DFT results

| crystal | case | method | remark | result |
|---|---|---|---|---|
| amorphous In-Zn-O with In:Zn = 2:1 | In atom (neighbours O at 2.09, 2.10, 2.17, 2.22, 2.23 and 2.62 Å; nearest metal Zn at 2.97 Å; 5.44 Å from the defect) at an O vacancy (charge +1; the missing O was bonded to 2 In and 2 Zn; nearest metals In at 1.8 Å, Zn at 2.3 Å, Zn at 2.6 Å, In at 2.6 Å and Zn at 3.3 Å) | LAK on r2SCAN geometries | a learned potential made the glass; it may ionize in a larger cell; this form is never the stable one in HSE06 | s-projected atomic spin population (PAW sphere) 0.002 electrons; on-site p spin magnetisation within the PAW radius 0.001 electrons; spin-up minus spin-down d occupation in the atom's PAW sphere 0.000 electrons |
| non-crystalline In–Ga–Zn oxide with [In]:[Ga]:[Zn] = 3:1:2 | In atom (neighbours O at 2.08, 2.09, 2.11, 2.12 and 2.25 Å; nearest metal Ga at 3.12 Å; 4.31 Å from the defect) at an O vacancy (charge +1; the missing O was bonded to 1 In, 2 Ga and 1 Zn; nearest metals In at 1.8 Å, Ga at 2.1 Å, Zn at 2.1 Å, Ga at 2.2 Å and In at 3.8 Å) | LAK on r2SCAN geometries | a learned potential made the glass; it may ionize in a larger cell; this form is never the stable one in HSE06 | s-projected atomic spin population (PAW sphere) 0.003 electrons; on-site p spin magnetisation within the PAW radius 0.001 electrons; spin-up minus spin-down d occupation in the atom's PAW sphere 0.000 electrons |
| non-crystalline In–Ga–Zn oxide with [In]:[Ga]:[Zn] = 5:1:6 | O atom (neighbours Zn at 1.97 Å (which has 4 O), In at 2.15 Å (6 O), In at 2.17 Å (6 O); H at 2.26 Å; 2.26 Å from the defect) at interstitial H (charge 0; as H on metal; nearest metals Zn at 1.7 Å, In at 2.5 Å, Zn at 3.1 Å, In at 3.1 Å and In at 3.3 Å) | LAK on r2SCAN geometries | a learned potential made the glass; the structure isn't a minimum in HSE06; this form is never the stable one in HSE06 | s-projected atomic spin population (PAW sphere) 0.007 electrons; on-site p spin magnetisation within the PAW radius 0.220 electrons |
| amorphous Ga2O3 | Ga atom (neighbours O at 1.87, 1.90, 1.91 and 1.94 Å; nearest metal Ga at 2.69 Å; 1.67 Å from the defect) at an O vacancy (charge +1; the missing O was bonded to 2 Ga; nearest metals Ga at 1.7 Å, Ga at 1.9 Å, Ga at 3.0 Å, Ga at 3.5 Å and Ga at 3.6 Å) | DFT (r2SCAN) | a learned potential made the glass; this form is never the stable one in HSE06 | s-projected atomic spin population (PAW sphere) 0.008 electrons; on-site p spin magnetisation within the PAW radius 0.018 electrons; spin-up minus spin-down d occupation in the atom's PAW sphere 0.010 electrons |
| amorphous In-Zn-O with In:Zn = 1:5 | Zn atom (neighbours O at 1.92, 1.99 and 1.99 Å; H at 1.78 Å; nearest metal Zn at 2.83 Å; 1.78 Å from the defect) at interstitial H (charge 0; as H on metal; nearest metals Zn at 1.6 Å, Zn at 1.8 Å, In at 2.7 Å, Zn at 2.9 Å and Zn at 2.9 Å) | LAK on r2SCAN geometries | a learned potential made the glass; the structure isn't a minimum in HSE06; this form is never the stable one in HSE06 | s-projected atomic spin population (PAW sphere) -0.004 electrons; on-site p spin magnetisation within the PAW radius 0.010 electrons; spin-up minus spin-down d occupation in the atom's PAW sphere 0.032 electrons |
| amorphous Ga-Zn-O with Ga:Zn = 1:2 | Ga atom (neighbours O at 1.84, 1.84, 1.86 and 1.88 Å; nearest metal Zn at 2.75 Å; 4.42 Å from the defect) at an O vacancy (charge +1; the missing O was bonded to 4 Zn; nearest metals Zn at 1.7 Å, Zn at 2.1 Å, Zn at 2.1 Å, Zn at 2.6 Å and Zn at 3.2 Å) | DFT (r2SCAN) | a learned potential made the glass; this form is never the stable one in HSE06 | s-projected atomic spin population (PAW sphere) 0.006 electrons; on-site p spin magnetisation within the PAW radius 0.006 electrons; spin-up minus spin-down d occupation in the atom's PAW sphere 0.001 electrons |
| amorphous Ga-Zn-O with Ga:Zn = 1:5 | Zn atom (neighbours O at 1.90, 1.97 and 1.99 Å; nearest metal Zn at 2.90 Å; 1.99 Å from the defect) with the most spin in its sphere at an O vacancy (charge +1; the missing O was bonded to 4 Zn; nearest metals Zn at 2.0 Å, Zn at 2.0 Å, Zn at 2.1 Å, Zn at 2.2 Å and Zn at 2.8 Å) | LAK on r2SCAN geometries | a learned potential made the glass; it may ionize in a larger cell; this form is never the stable one in HSE06 | s-projected atomic spin population (PAW sphere) 0.031 electrons; on-site p spin magnetisation within the PAW radius 0.026 electrons; spin-up minus spin-down d occupation in the atom's PAW sphere 0.007 electrons |
| non-crystalline In–Ga–Zn oxide with [In]:[Ga]:[Zn] = 2:3:1 | Ga atom (neighbours O at 1.82, 1.84 and 1.85 Å; nearest metal In at 2.96 Å; 2.19 Å from the defect) at an O vacancy holding one H (charge 0; as H on metal; the missing O was bonded to 2 In and 2 Ga; nearest metals In at 1.7 Å, Zn at 1.8 Å, Ga at 2.2 Å, Ga at 3.2 Å and Ga at 3.6 Å) | DFT (r2SCAN) | a learned potential made the glass; it may ionize in a larger cell; this form is never the stable one in HSE06 | s-projected atomic spin population (PAW sphere) 0.033 electrons; on-site p spin magnetisation within the PAW radius 0.052 electrons; spin-up minus spin-down d occupation in the atom's PAW sphere 0.019 electrons |
| non-crystalline In–Ga–Zn oxide with [In]:[Ga]:[Zn] = 1:4:1 | O atom (neighbours Ga at 1.83 Å (which has 5 O), Zn at 1.94 Å (4 O), Zn at 2.04 Å (5 O); 2.35 Å from the defect) at an O vacancy holding two H (charge +1; as two H on metals; the missing O was bonded to 3 Ga and 1 Zn; nearest metals Ga at 1.8 Å, Ga at 2.0 Å, Ga at 2.4 Å, Zn at 2.5 Å and Ga at 3.5 Å) | LAK on r2SCAN geometries | a learned potential made the glass; the structure isn't a minimum in HSE06; this form is never the stable one in HSE06 | s-projected atomic spin population (PAW sphere) 0.004 electrons; on-site p spin magnetisation within the PAW radius 0.069 electrons |
| amorphous In-Zn-O with In:Zn = 1:1 | In atom (neighbours O at 2.10, 2.16, 2.17, 2.20 and 2.21 Å; nearest metal Zn at 3.05 Å; 2.19 Å from the defect) at an O vacancy (charge +1; the missing O was bonded to 3 In; nearest metals In at 2.2 Å, In at 2.2 Å, In at 2.4 Å, Zn at 3.2 Å and Zn at 3.4 Å) | LAK on r2SCAN geometries | a learned potential made the glass; it may ionize in a larger cell; this form is never the stable one in HSE06 | s-projected atomic spin population (PAW sphere) 0.033 electrons; on-site p spin magnetisation within the PAW radius 0.027 electrons; spin-up minus spin-down d occupation in the atom's PAW sphere 0.006 electrons |
| non-crystalline In–Ga–Zn oxide with [In]:[Ga]:[Zn] = 1:3:2 | Ga atom (neighbours O at 1.83, 1.86 and 1.86 Å; nearest metal Ga at 3.11 Å; 1.57 Å from the defect) with the most spin in its sphere at an O vacancy (charge +1; the missing O was bonded to 2 Ga and 1 Zn; nearest metals Ga at 1.6 Å, Zn at 1.9 Å, Ga at 2.5 Å, Ga at 3.0 Å and In at 3.5 Å) | HSE06 on r2SCAN geometries | a learned potential made the glass; it may ionize in a larger cell; this form is never the stable one in HSE06 | s-projected atomic spin population (PAW sphere) 0.143 electrons; on-site p spin magnetisation within the PAW radius 0.115 electrons; spin-up minus spin-down d occupation in the atom's PAW sphere 0.004 electrons |
| amorphous In-Ga oxide (In:Ga = 1:1) | In atom (neighbours O at 2.12, 2.14, 2.22, 2.24, 2.31 and 2.44 Å; nearest metal In at 3.10 Å; 4.93 Å from the defect) at an O vacancy (charge +1; the missing O was bonded to 1 In and 2 Ga; nearest metals Ga at 1.7 Å, Ga at 1.7 Å, In at 2.6 Å, In at 3.6 Å and In at 3.9 Å) | HSE06 on r2SCAN geometries | a learned potential made the glass; this form is never the stable one in HSE06 | s-projected atomic spin population (PAW sphere) 0.005 electrons; on-site p spin magnetisation within the PAW radius 0.002 electrons; spin-up minus spin-down d occupation in the atom's PAW sphere 0.001 electrons |